Calculated properties

Within Boltzmann equation in the hybrid HSE06, V2SiO4 [Fd-3m] (temperature: 600) (remark: without scattering by spins) is found to have a Tr(κph)/3 at 600 K at the HSE06 level of 14.0 W/mK, a smallest principal value of the HSE06 BTE lattice thermal conductivity tensor at 600 K of 13.98 W/mK and a max/min LTC anisotropy at 600 K (DFT-HSE06 + BTE) of 1.00.

Within Boltzmann equation in the hybrid HSE06, yttrium vanadium oxide (YVO4) [I41/amd] (temperature: 600) is found to have a Tr(κph)/3 at 600 K at the HSE06 level of 4.5 W/mK, a smallest principal value of the HSE06 BTE lattice thermal conductivity tensor at 600 K of 3.91 W/mK, a max/min LTC anisotropy at 600 K (DFT-HSE06 + BTE) of 1.47, an average fractional linewidth Γ/ω at T = 600 K from the HSE06 phonon BTE of 4.02 % and a coherence (tunnelling) conductivity normalised to total κL at 600 K (HSE06 + BTE) of 13.56 %.

Within Boltzmann equation in the hybrid HSE06, MgCrP2O7 [P-1] (temperature: 600) (remark: without scattering by spins) is found to have a Tr(κph)/3 at 600 K at the HSE06 level of 2.7 W/mK, a smallest principal value of the HSE06 BTE lattice thermal conductivity tensor at 600 K of 1.72 W/mK and a max/min LTC anisotropy at 600 K (DFT-HSE06 + BTE) of 1.95.

magnesium vanadium oxide (MgV2O4) [I41/a] (temperature: 600) was studied in Boltzmann equation in the hybrid HSE06 (remark: without scattering by spins), where its Tr(κph)/3 at 600 K at the HSE06 level equals 13.7 W/mK, its smallest principal value of the HSE06 BTE lattice thermal conductivity tensor at 600 K equals 13.64 W/mK and its max/min LTC anisotropy at 600 K (DFT-HSE06 + BTE) equals 1.01.